We ran RPBE//rev-vdW-DF2 on HCOOH(a) → COOH(a) + H(a) on the Mo(321) surface with a preadsorbed bromine density of 6.3 atoms/nm² (supercell area of 1.11 nm²) (remark: any barrier to entering the layer is left out) and found that its E_TS relative to the gas-phase reactant is 0.62 eV.